Computed values

Compound  System  Method  Isotropic ¹⁷O hyperfine coupling a [MHz]  Axial ¹⁷O hyperfine coupling b (A∥ = a + 2b) [MHz]  Quadrupole coupling eQVzz/h of ¹⁷O [MHz]  Net spin on the atom (in its Voronoi cell) [electrons]
β-gallium(III) oxide  complex formed by Li at the Ga position and Si at the Ga position, charge 0, spin 1/2, on the Ga site with 4 O at a mean 1.84 Å and the Ga site with 4 O at a mean 1.84 Å, about C1 symmetry, nucleus: O with 3 Ga at 1.85 to 1.99 Å, 2.53 Å from the atom with the most spin  DD-PBE0 on HSE06 geometries  -28.7  -19.1  3.97  0.106